Simulation summary

the gas-phase protolysis Hf(N(CH3)2)3Cp + N2H4 → Hf(N(CH3)2)2(NH2NH)Cp + HN(CH3)2
functional: ωB97X-D3(BJ)
length of the newly formed Hf–N bond in the first product: 2.05 Å
MBO(Hf–N) for the new bond in the first product: 1.30
Hirshfeld charge of Hf in the first product: 0.60 e
H-N bond length in the second product (bond formed by the reaction): 1.01 Å
Mayer bond order of the new H-N bond in the second product: 0.98